Computed values

wurtzite GaN (P63mc), Ge on Ga's site next to Li on Ga's site, charge +1, spin 1, about C1 symmetry, nucleus: Ga with 4 N at 1.93 to 1.95 Å, 1.95 Å from the atom with the most spin
functional: r²SCAN on HSE06 geometries
quadrupole coupling eQVzz/h of ⁶⁹Ga: 13.1 MHz
net spin on the atom (in its Voronoi cell): -0.006 electrons

beta-gallium oxide (#12), Liᵢ–Zn_{Ga} pair, charge +1, spin 1/2, on the Ga site with 4 O at a mean 1.84 Å, about C1 symmetry, nucleus: Ga with 4 O at 1.82 to 1.88 Å, 3.12 Å from the atom with the most spin
functional: DD-PBE0 on HSE06 geometries
quadrupole coupling eQVzz/h of ⁶⁹Ga: 22.6 MHz
net spin on the atom (in its Voronoi cell): -0.004 electrons